First-principles data

We ran PBE on the point defect O_N (next to 3 Si and 1 Zn) in zinc silicon nitride [No. 156] (1 of 18 replaced) and found that its ΔE_sub is 0.05 eV.

We ran PET-OMat-S (machine-learned potential) on N substituting for C (next to 4 Nb and 2 Ta) in Ta2NbC3 [I4/mmm] (1 in 15) and found that its ΔE_sub is -0.90 eV.

We ran revPBE+D3(BJ) on Al substituting for Zn in ZnSb2O4 [P42/mbc] (1 in 4) and found that its ΔE_sub is -3.10 eV.

We ran r2SCAN on the point defect Sn_Ga in aluminum gallium arsenide AlGa₂As₃ [No. 44] (1 of 10 replaced) (remark: doubtful: it includes the strain energy of another functional's geometry) and found that its ΔE_sub is 1.80 eV.

We ran PBE on vanadium at the Nb position in Ti-Nb-Co compound TiNbCo₄ [No. 216] (1 of 4 replaced) and found that its ΔE_sub is 0.47 eV.

When the point defect F_O (site 1 of 2) in lutetium indium gallium oxide LuIn₂GaO₆ [No. 146] (1 of 24 replaced) is calculated with SevenNet-l3i5 (machine-learned potential), the ΔE_sub is -0.39 eV.

When the point defect P_O (site 3 of 8) in lanthanum scandium tantalum oxide LaScTa₂O₈ [No. 1] (1 of 16 replaced) is calculated with MACE-MPA-0 (machine-learned potential), the ΔE_sub is 6.50 eV.

We ran MACE-MPA-0 (machine-learned potential) on zinc at the boron position in calcite-type BO3Sc (substitution level 1/8) and found that its ΔE_sub is 4.75 eV.

We ran PBEsol+D3(BJ) on the point defect Mg_Ga in alpha-gallium(III) oxide [No. 167] (1 of 16 replaced) (remark: doubtful: it includes the strain energy of another functional's geometry) and found that its ΔE_sub is 0.49 eV.

We ran rev-vdW-DF2 on the point defect As_Se in antimony selenoiodide [No. 14] (1 of 12 replaced) and found that its ΔE_sub is 1.42 eV.

When the point defect P_N in gallium nitride (1 of 18 replaced) is calculated with SevenNet-l3i5 (machine-learned potential), the ΔE_sub is 2.62 eV.

We ran PET-MAD-S 1.6 (machine-learned potential) on the point defect Sc_Hf in Hf₂S₇Sn₂Te [No. 8] (1 of 4 replaced) and found that its ΔE_sub is 0.35 eV.

We ran PBE on the point defect Hg_Ag in sodium silver oxide Na₃AgO [No. 166] (1 of 7 replaced) (remark: doubtful: it includes the strain energy of another functional's geometry) and found that its ΔE_sub is -0.60 eV.

When Si substituting for Sb in pyrargyrite (Ag3SbS3) [R3c] (1 in 4) is calculated with PBE, the ΔE_sub is 0.33 eV.

When Ga substituting for Al in Sc2Al [P63/mmc] (1 in 12) is calculated with r2SCAN, the ΔE_sub is -0.48 eV.

We ran PET-OMat-S+D3(BJ) (machine-learned potential) on the point defect N_Se in BiSb₃SeTe₅ [No. 160] (1 of 4 replaced) and found that its ΔE_sub is 2.27 eV.

We ran PBEsol on Bi substituting for Ti in Ba2ZrTiO6 [Fm-3m] (1 in 4) and found that its ΔE_sub is 7.91 eV.

When the point defect Ga_Sn (site 1 of 2) in magnesium cadmium tin oxide MgCdSn₂O₆ [No. 146] (1 of 8 replaced) is calculated with vdW-DF-cx (remark: doubtful: it includes the strain energy of another functional's geometry), the ΔE_sub is 1.29 eV.

We ran PET-OMat-S (machine-learned potential) on the point defect Sn_Bi in half-Heusler BiCuMg (1 of 8 replaced) and found that its ΔE_sub is -0.31 eV.

We ran SevenNet-0+D3(BJ) (machine-learned potential) on Si substituting for Sb in Ga2AsSb [P3m1] (1 in 9) and found that its ΔE_sub is 0.38 eV.

When the point defect Ge_C (site 1 of 2) in 2H graphite (carbon) (1 of 36 replaced) is calculated with MS2 (remark: doubtful: it includes the strain energy of another functional's geometry), the ΔE_sub is 5.95 eV.

When the point defect Zr_La in LaSSbZn [No. 129] (1 of 8 replaced) is calculated with AM05 (remark: doubtful: it includes the strain energy of another functional's geometry), the ΔE_sub is 1.77 eV.

We ran PBE on Bi substituting for Sn in cubic SrSnO3 [Pm-3m] (1 in 8) and found that its ΔE_sub is 2.90 eV.

We ran SevenNet-l3i5+D3(BJ) (machine-learned potential) on the point defect Ta_Sn in molybdenum tin sulfide MoSnS₄ [No. 187] (1 of 4 replaced) and found that its ΔE_sub is -2.83 eV.